compound; space group; case; theory; remark; result
ordered Hf₀.₅Zr₀.₅O₂; P2₁, #4; Na at the Hf position, alloy with ordered site occupancies; DD-RSH-CAM; this charge state isn't settled; "minimum Na–O interatomic distance in charge state -1 2.06 Å; off-center displacement of Na (charge state -1) 0.24 Å; minimum Na–O interatomic distance in charge state -3 2.19 Å; off-center displacement of Na (charge state -3) 0.06 Å"
sinoite (disilicon dinitride oxide); -; Na at an interstitial site; DD-RSH-CAM; -; minimum Na–O interatomic distance in charge state +1 2.31 Å